Calculated properties

formula, symmetry, case, theory, surface energy [J/m²]
trigonal NiCo2Ti2Si4, P3m1, "(11-20) facet, 3.7 Å film", DFT (PBEsol), 1.89